{"compound": "Si10B11", "space_group": "P-1", "system": "no spin", "method": "r²SCAN", "volumetric mass density [g/cm³]": 2.38, "E_coh [eV per atom]": 5.41, "electronic density of states at the Fermi level N(EF) [per eV per atom]": 0.034}